First-principles data

Q: What does HSE give for the point defect Ti<sub>i</sub> in luzonite Ga<sub>3</sub>AlAs<sub>4</sub> (atomically ordered alloy) (remark: a lower state may be missing; a further charge may be stable; this method missed its lab check)?
A: The max. stable charge state q is 2 e and the lowest stable charge state q is 0.00 e.

Task: estimate the r2SCAN with HSE06 band edges result for the point defect W<sub>Mg</sub> in MgZnO<sub>2</sub> in Pmc2<sub>1</sub>, no. 26 (atomically ordered alloy) (remark: a further charge may be stable).
Answer: max. stable charge state q 4 e and lowest stable charge state q 0.00 e

Task: estimate the HSE result for the point defect Ni<sub>i</sub> in InAl<sub>3</sub>P<sub>4</sub> in P-43m, no. 215 (atomically ordered alloy) (remark: a lower state may be missing; a charge may not be stable; this method missed its lab check).
Answer: max. stable charge state q 2 e

Task: estimate the DD-RSH-CAM result for Mo on Ga's site in GaAlSb2 in P-4m2 (an ordered alloy).
Answer: max. stable charge state q 1 e and lowest stable charge state q -1 e

Q: What does HSE give for the point defect Na<sub>Zr</sub> in ZrO<sub>2</sub> in Pca2<sub>1</sub>, no. 29?
A: The max. stable charge state q is 1 e and the lowest stable charge state q is -3 e.

Q: What does HSE give for the point defect Pd<sub>Zn</sub> in ordered inverse spinel Zn<sub>2</sub>SnO<sub>4</sub> in P4<sub>1</sub>22, no. 91 (lattice site of multiplicity 4 and Wyckoff letter a, bonded to 6 O, bond lengths averaging 2.13 Å)?
A: The max. stable charge state q is 2 e and the lowest stable charge state q is 0.00 e.

Task: estimate the HSE result for interstitial Ar in Ga3AlP4 in P-43m (an ordered alloy) (remark: the carriers may be the host's own; a lower state may be missing; this method missed its lab check).
Answer: max. stable charge state q 2 e and lowest stable charge state q 0.00 e

Q: What does HSE give for interstitial Ni in cristobalite-like GeSe2 in I-42d (remark: a lower state may be missing; a charge may not be stable; a further charge may be stable; this method missed its lab check)?
A: The max. stable charge state q is 2 e.

Task: estimate the HSE result for the point defect Li<sub>i</sub> in MgZnSe<sub>2</sub> in P-4m2, no. 115 (atomically ordered alloy) (remark: a lower state may be missing; this method missed its lab check).
Answer: max. stable charge state q 1 e and lowest stable charge state q 0.00 e

Q: What does DD-RSH-CAM give for the point defect H<sub>Se</sub> in rock-salt PbSe (remark: a further charge may be stable; this method missed its lab check)?
A: The max. stable charge state q is 1 e and the lowest stable charge state q is 0.00 e.

Task: estimate the HSE result for the point defect Gd<sub>Al</sub> in Al<sub>7</sub>BN<sub>8</sub> in Cm, no. 8 (chemically ordered alloy, 4b site, 4 N neighbors, mean bond length 1.90 Å) (remark: a further charge may be stable).
Answer: max. stable charge state q 2 e

Q: What does HSE give for the point defect Cu<sub>C</sub> in Si<sub>2</sub>CN<sub>4</sub> in Aea2, no. 41 (remark: this method missed its lab check)?
A: The max. stable charge state q is 1 e.